[r2SCAN] oxygen interstitial in a-InGaZnO4, charge state -1, O–Ga bond length 1.92 Å, O–In bond lengths 2.36 and 2.36 Å (remark: a learned potential made the glass): Bader charge of that O = -1.07 e